{"compound": "tetragonal PbTiO3", "space_group": "P4mm", "system": "+2.4% biaxial strain in the (001) plane, other dimensions held", "method": "LDA", "E_strained − E_unstrained [meV/atom]": 17.17, "⟨σ_∥⟩ (tension positive) [GPa]": 8.872}
{"compound": "C5 Si4 Ti1", "space_group": "I-4m2", "method": "GFN1-xTB (tight binding)", "directional harmonic mean hole mass ⟨1/m_h*⟩⁻¹ [mₑ]": 1.097, "G_H [GPa]": 92.61, "E_VRH [GPa]": 238.7, "single-crystal elastic constant C11 [GPa]": 373.0, "single-crystal elastic constant C12 [GPa]": 72.30}